Simulation summary

* (110) surface of molybdenum, initially bare, with 14.3 hydrogen atoms added per square nanometer, recoil ejection of MoH from the surface, outward-normal kick to the whole MoH group incl. shared ligands, 10 Mo-Mo, 2 Mo-H and 2 H-Mo bonds to the surface, Mo 1.08 Å below the highest atom, 0.84 nm² cell, 0 K, single trajectory at 8.426 eV recoil, departing fragment = kicked atoms plus ligands still attached, minus any that broke away: r²SCAN molecular dynamics magnetic moment within the departing fragment's atomic spheres (at 144.26 fs) 4.43 μB, magnetic moment within the departing fragment's atomic spheres (at 194.8 fs) 4.52 μB
* rearranged form of bare monoclinic HfO2(001), then modified (O replaced by 2 Cl: 2.8 per nm²), recoil ejection of HfCl from the surface, kick along the outward normal to the group HfCl as a whole, which has 3 Hf-O and 1 Hf-Cl bonds to the surface and whose Hf lies 2.27 Å below the highest atom, 1.06 nm² cell at 0 K, one trajectory after a recoil of 12.06 eV, the departing fragment being the kicked atoms with any ligands that hung on them, less any that have broken away: r²SCAN molecular dynamics (remark: may be off, as the trajectory didn't conserve energy well) magnetic moment within the departing fragment's atomic spheres (at 16.26 fs) 0.00 μB, magnetic moment within the departing fragment's atomic spheres (at 33.76 fs) 0.00 μB, magnetic moment within the departing fragment's atomic spheres (at 57.76 fs) 0.00 μB, magnetic moment within the departing fragment's atomic spheres (at 88.69 fs) 0.00 μB, magnetic moment within the departing fragment's atomic spheres (at 136.01 fs) 0.00 μB, magnetic moment within the departing fragment's atomic spheres (at 178.01 fs) 0.00 μB
* (111) surface of aluminum, initially bare, with 10.9 bromine atoms added per square nanometer, recoil ejection of AlBr2 from the surface, AlBr₂ launched outward along the surface normal with 1.834 eV, all its atoms at one velocity, 2 Al-Br surface bonds, Al 2.06 Å below the highest atom, 0.83 nm² cell at 0 K, single run, the outgoing fragment being the kicked atoms with any ligands still hanging on, minus any that broke away: r²SCAN molecular dynamics (remark: may be off, as the trajectory didn't conserve energy well) magnetic moment within the departing fragment's atomic spheres (at 39.03 fs) 0.00 μB, magnetic moment within the departing fragment's atomic spheres (at 89.67 fs) 0.00 μB, magnetic moment within the departing fragment's atomic spheres (at 179.27 fs) 0.00 μB, magnetic moment within the departing fragment's atomic spheres (at 522.1 fs) 0.00 μB, magnetic moment within the departing fragment's atomic spheres (at 1133.74 fs) 0.00 μB, magnetic moment within the departing fragment's atomic spheres (at 1285.68 fs) 0.00 μB
* α-Al₂O₃(0001) surface with 15.3 nm⁻² bridging OH groups, recoil ejection of Al from the surface, kick along the outward normal to the Al atom, which has 6 Al-O bonds to the surface and lies 1.76 Å below the highest atom, 1.37 nm² cell at 0 K, one trajectory after a recoil of 8.111 eV, the departing fragment being the kicked atoms with any ligands that hung on them, less any that have broken away: r²SCAN molecular dynamics (remark: may be off, as the trajectory didn't conserve energy well) magnetic moment within the departing fragment's atomic spheres (at 144.17 fs) 0.00 μB, magnetic moment within the departing fragment's atomic spheres (at 160.67 fs) 0.00 μB, magnetic moment within the departing fragment's atomic spheres (at 230.69 fs) 0.00 μB, magnetic moment within the departing fragment's atomic spheres (at 259.24 fs) 0.00 μB